clean α-Al<sub>2</sub>O<sub>3</sub>(0001), surface Al atom (bonded to 5 O; 1.5 Å below the adsorbate-free surface's top heavy atom) beside reacted BCl3 (split into BCl2 (on Al and O) and Cl (on Al)), areal coverage of 0.73 per square nanometer
functional: r2SCAN+rVV10
remark: other products may be lower
shortest bond length Al-O: 1.80 Å
longest bond length Al-O: 1.88 Å